Simulation summary

r²SCAN predicts that orthorhombic TiVSi2 (No. 25) ((010) in-plane biaxial strain of +2.4%) has a DOS within ~0.4 eV of E_F of 0.637 states/eV per atom and a mean in-plane normal stress in the tension-positive convention of 4.135 GPa. rev-vdW-DF2 predicts that orthorhombic Mo3VS2Te6 (No. 25) ((010) in-plane biaxial strain of +3%) has a DOS within ~0.4 eV of E_F of 0.400 states/eV per atom and a mean in-plane normal stress in the tension-positive convention of 4.098 GPa. PBE gives thiospinel CuIr2S4 (Fd-3m) (remark: doubtful) a DOS within ~0.4 eV of E_F of 0.507 states/eV per atom. PBE gives orthorhombic Zn3Al2Ge3N8 (No. 35) (+2.25% biaxial strain parallel to (001), zero out-of-plane strain) a DOS within ~0.4 eV of E_F of 0.027 states/eV per atom. MS2 predicts that trigonal BiGaSe2Te (No. 156) (under 0.5 GPa pressure) has a DOS within ~0.4 eV of E_F of 0.209 states/eV per atom. PBEsol predicts that trigonal Sn2SSe2Te (No. 164) (at the lattice parameters of Mo2SSe2Te) has a DOS within ~0.4 eV of E_F of 0.511 states/eV per atom. optB88-vdW gives trigonal WHf2SiO8 (No. 156) (under 2 GPa pressure) a DOS within ~0.4 eV of E_F of 0.362 states/eV per atom. LDA gives hexagonal CrNb3S6 (No. 182) (FM) a DOS within ~0.4 eV of E_F of 0.584 states/eV per atom and a max. atomic spin moment m_s of 0.000 Bohr magnetons. r²SCAN gives trigonal MgCo6Si4Ge2 (No. 156) ((0001) in-plane biaxial strain of -1%) a DOS within ~0.4 eV of E_F of 0.426 states/eV per atom, a strain energy per atom of 3.086 meV atom⁻¹ and a mean in-plane normal stress in the tension-positive convention of -4.176 GPa. PBEsol gives ZrNb5N6 (R32) (+3% biaxial strain in the (10-10) plane) (remark: doubtful: the average over energy may be far from the value at the Fermi level itself, and can even change the other way) a DOS within ~0.4 eV of E_F of 0.288 states/eV per atom. PBE gives monoclinic Hf3TiNb2N6 (No. 12) (uniaxially strained by +3% along [001]) a DOS within ~0.4 eV of E_F of 0.374 states/eV per atom, a strain energy per atom of 10.20 meV atom⁻¹ and a uniaxial normal stress (compression negative) of 9.739 GPa. optB88-vdW gives orthorhombic WMoP2I2 (No. 26) ((010) in-plane biaxial strain of -4.5%) a DOS within ~0.4 eV of E_F of 0.578 states/eV per atom.